Calculated properties

Crystal, Symmetry, System, Theory, Result
Gd2S3-type Y2O3, -, "[010] axis strained by -3%, remaining dimensions unchanged", HSE06, average nearest-neighbor distance 2.235 Å; shortest bond length from O to its first coordination sphere 2.190 Å; distance from oxygen to the furthest atom in its first coordination sphere 2.700 Å
InCsS2, "R-3m, no. 166", with the lattice vectors of CsScS2, HSE06, average nearest-neighbor distance 2.835 Å; average distance from the In site to its 6 nearest neighbors 2.647 Å